First-principles data

Crystal, System, Method, Remark, ⁷¹Ga NMR quadrupolar coupling parameter C_Q [MHz], Quadrupolar asymmetry
"InGaZnO4 (amorphous, low density, 5.53 g/cm³)", "Ga atom (bonded to 4 O at 1.81 to 1.90 Å), defect-free, quenched sample 6", DFT (r2SCAN), "such values missed their lab check; a learned potential made the glass; the sign means little, as η is near 1", 20.3, 0.91